Calculated properties

CaSn2Cl6 in R-3m was studied in r²SCAN+rVV10, where its net magnetic moment μ equals 0.0 μB per atom.